| Compound | Theory | Remark | Segregation energy from its most stable site in bulk Ru (negative if bound) [eV] |
|---|---|---|---|
| Hf diffusion along the Σ7 (21-30)[0001] symmetric tilt grain boundary in hcp Ru | GGA-PBEsol | the same calculation in r2SCAN missed its lab check | -2.04 |